Computed values

MACE-MPA-0 (machine-learned potential) gives Pd8Se7S (space group #1) (at a pressure of 3 GPa) a volume per atom of 19.9 Å³/atom.
SevenNet-0 (machine-learned potential) gives TaNbIr6 (space group P-6m2) (+4.5% biaxial strain in the (0001) plane) a strain energy of 39.07 meV atom⁻¹ and a mean in-plane stress σ∥ (positive = tensile) of 8.976 GPa.
PET-OMAD-S (machine-learned potential) predicts that Ga3B3As4Sb2 (space group #156) has a GH of 50.08 GPa, a VRH-averaged elastic modulus E of 125.2 GPa, a c11 of 153.7 GPa, a c12 of 50.36 GPa, a c13 of 39.52 GPa and a c33 of 185.7 GPa.
r²SCAN gives HgAgCr4Se8 (space group #216) (parallel spin configuration) a net magnetic moment μ of 0.81 μ_B/atom.